{"compound": "trigonal NaCaYF6", "space_group": "P3", "method": "HSE06", "atomic volume [Å3/atom]": 12}
{"compound": "orthorhombic PbSi3", "space_group": "Fmm2", "method": "PET-OMAD-S (machine-learned potential)", "remark": "without LO-TO splitting", "top zone-centre optical mode [cm^-1]": 442}